{"compound": "orthorhombic BaGeN2", "space_group": "Pbca, no. 61", "method": "DD-r2SCANH with r2SCAN's spin-orbit coupling", "calculated VBM–CBM gap [eV]": 4.24}